First-principles data

CdTe (F-43m) with Na on 6.25% of the Cd sites (9.0×10²⁰ cm⁻³), periodic array of neutral dopants, at the undoped r2SCAN+rVV10 lattice, no spin-orbit coupling
functional: HSE06 on r²SCAN geometries
remark: not checked against measurements
shift of the valence band edge on doping (aligned at the host's cores): 0.073 eV
spectral weight kept by the valence band edge: 97 %
share of the valence band edge on Na: 0.1 %
shift of the conduction band edge on doping (aligned at the host's cores): 0.186 eV
spectral weight kept by the conduction band edge: 94 %
share of the conduction band edge on Na: 0.5 %

4H-SiC:Mg (P63mc, [Mg] = 1.3×10²¹ cm⁻³, 2.78% of C sites), periodic array of neutral dopants, site beside 4 Si (quasi-cubic), at the undoped r2SCAN lattice, site symmetry 1, no spin-orbit coupling
functional: HSE06 on r²SCAN geometries
remark: not checked against measurements; another form is close in energy, and other methods may prefer it
shift of the valence band edge on doping (aligned at the host's cores): -0.132 eV
spectral weight kept by the valence band edge: 87 %
share of the valence band edge on Mg: 0.2 %
shift of the conduction band edge on doping (aligned at the host's cores): 0.169 eV
spectral weight kept by the conduction band edge: 64 %
share of the conduction band edge on Mg: 1.9 %

GaAs (F-43m) with Hg on 1.56% of the Ga sites (3.4×10²⁰ cm⁻³), periodic array of neutral dopants, at the undoped r2SCAN lattice, no spin-orbit coupling
functional: LAK on r²SCAN geometries
remark: not checked against measurements
shift of the valence band edge on doping (aligned at the host's cores): 0.123 eV
spectral weight kept by the valence band edge: 81 %
share of the valence band edge on Hg: 5.1 %
shift of the conduction band edge on doping (aligned at the host's cores): 0.019 eV
spectral weight kept by the conduction band edge: 98 %
share of the conduction band edge on Hg: 0.2 %

C-doped BP (F-43m, 6.7×10²⁰ cm⁻³, 1.56% of P sites substituted), periodic neutral impurities, r2SCAN lattice of the undoped host, spin-orbit coupling neglected
functional: HSE06 on r²SCAN geometries
remark: not checked against measurements
shift of the valence band edge on doping (aligned at the host's cores): 0.094 eV
spectral weight kept by the valence band edge: 98 %
share of the valence band edge on C: 1.4 %
shift of the conduction band edge on doping (aligned at the host's cores): 0.053 eV
spectral weight kept by the conduction band edge: 99 %
share of the conduction band edge on C: 0.1 %